Calculated properties

MgSnO2 (space group Aem2), neutral Sn vacancy, 32-atom cell, from the pure elements by rVV10 -> formation energy 0.9 eV
trigonal Ac2SiBr2 (space group P-3m1, No. 164), 2D form, 1 ML by r²SCAN+D3(BJ) -> conduction band minimum below the vacuum level 4.0 eV
hexagonal IrAl3 (space group P63/mmc, No. 194), Pt(Ir), with 25% platinum by PBEsol -> density of states within about 0.4 eV of the Fermi energy 0.218 states/eV per atom
(001)-oriented tetragonal WRh2 surface (space group I41/amd, No. 141), 5.7-Å-thick slab by r2SCAN -> density of states within about 0.2 eV of the Fermi energy 0.961 states/eV per atom
LuLaO2 (space group R-3m), (11-20) surface, 10.1 Å film by r2SCAN -> work function 3.0 eV
ZrPd2Al5, (100) film, about 10 Å thick (on the ordered crystal's own axes) by HSE06 -> computed E_gap 0.0 eV
SnAsSe3 (space group R3m), sheet, 2 layers by r²SCAN+D3(BJ) -> cleaving energy 0.4 J/m²
(11-20)-oriented rhombohedral Sr2PtNiO6 surface (space group R-3, No. 148), 8.3-Å-thick slab by LDA (remark: doubtful) -> work function 5.6 eV
orthorhombic NaCuTiS3 (space group Pnma, No. 62), Pt(Cu), substituted fraction x = 1/8 by r2SCAN -> a-axis length 12.91 Å, b-axis length 3.564 Å, unit cell dimension c 9.614 Å, ⟨d⟩ from the doped site to its 8 NNs 2.561 Å, relative change in mean atomic volume 0.270 %
LiLaC2N4 (space group P21/m) by HISS -> computed widest DOS gap near the Fermi level EF 4.771 eV, computed energy of the lowest unoccupied state relative to the highest occupied state 4.771 eV
monoclinic Sn2Mo2S5Se3 (space group Cm, No. 8), 2D form, 1 ML by rVV10 (remark: doubtful) -> ionization potential 5.6 eV
WMoAl10 (space group P312), Zn substituting for Al (site 1 of 5), 1 in 30 by r2SCAN -> a-axis length 4.869 Å, unit cell dimension c 8.814 Å, ⟨d⟩ from the doped site to its 12 NNs 2.770 Å, relative change in mean atomic volume -0.061 %
(101)-oriented tetragonal Pt2Ag3 surface (space group I4/mmm, No. 139), 11.0-Å-thick slab by HSE06 (remark: doubtful: it includes the strain energy of another functional's geometry) -> surface energy γ 1.1 J/m²
tetragonal FeCuAl (space group P4/nmm, No. 129) by r2SCAN -> a-axis length 2.977 Å, unit cell dimension c 8.355 Å, density 6.567 g cm⁻³, mean distance to the closest neighbouring atom 2.494 Å, shortest interatomic distance d_min 2.430 Å
VPd11 (space group Cmmm), (010) surface, 5.8 Å film by HSE06 -> computed E_gap 0.0 eV
(100)-oriented orthorhombic Au2InSn surface (space group Pmmn, No. 59), 8.5-Å-thick slab by PBEsol -> work function 4.4 eV